1. Ca6NiSb2 [P-62m], (10-10) surface, 14.2 Å film: hybrid DFT (HSE06) (remark: doubtful: it includes the strain energy of another functional's geometry) surface energy 0.51 J/m²
2. ordered Cd0.2Zn0.8Se0.2Te0.8(100) slab [Imm2], film thickness 6.4 Å: DFT (r2SCAN) surface energy 0.35 J/m²
3. Ag1 Al2 Cu1 Se4(100) slab [I-42m], film thickness 14.0 Å: DFT (r2SCAN) surface energy 0.97 J/m²
4. Ru5 V3(100) slab [Pbam], film thickness 5.2 Å: vdW-DF-C09 (remark: doubtful: it includes the strain energy of another functional's geometry) surface energy 3.58 J/m²